Nb6Cr2Sn [Imm2], -1.5% biaxial strain in the (001) plane by WC → near-Fermi-level density of states (DOS, window half-width ≈ 0.2 eV) 1.043 states/eV per atom
VMoFe [P4/nmm, No. 129], on the lattice of VCrFe by LAK (remark: doubtful) → near-Fermi-level density of states (DOS, window half-width ≈ 0.2 eV) 0.441 states/eV per atom, spin polarization near the Fermi level -13.70 %, maximum local spin moment 2.670 Bohr magnetons
Sn2NbSe2Te4 [P3m1, No. 156] by r2SCAN+D3(BJ) → near-Fermi-level density of states (DOS, window half-width ≈ 0.2 eV) 0.436 states/eV per atom
Ag4Au5Mn [P2/m, No. 10] by WC (remark: not the ground state) → near-Fermi-level density of states (DOS, window half-width ≈ 0.2 eV) 0.331 states/eV per atom, spin polarization near the Fermi level -20.51 %, maximum local spin moment 4.042 Bohr magnetons